Within optB86b-vdW on r2SCAN geometries, substitutional W on the Pd site (WPd) in hexagonal dipalladium silicide (Pd2Si) (#189) (energetically preferred site among the inequivalent ones) (remark: not checked against measurements) is found to have a solution energy of W relative to bulk W and bulk Pd of 2.36 eV. The reaction PHC(CH3)3* → PC(CH3)3* + H* (decomposition of an adsorbed fragment; the group's H moves to a surface Ge atom that is three or more bonds from its site, and its P atom bonds to a surface Ge atom that is two bonds from its site) at the two atoms of one dimer (Ge-PHC(CH3)3 and Ge-H) on Ge(001)-(2×1), bare except at the reaction site (lateral cell area of 2.56 nm²) was studied in RPBE//r2SCAN+rVV10 (remark: not checked against measurements), where its reaction energy ΔE equals 0.35 eV and its ΔEr to the product at the lowest-energy site found equals 0.01 eV.